DFT results

crystal, space group, system, method, remark, result
BaPbTi2O6, Amm2, -, r²SCAN, -, lattice parameter along the a axis 3.934 Å; b-axis lattice constant 7.890 Å; c-axis lattice parameter 8.322 Å
rock-salt CrN, -, "Si_Cr center, 1/16 substitution", LDA, not the ground state; doubtful, net spin magnetisation per cell 21.97 μB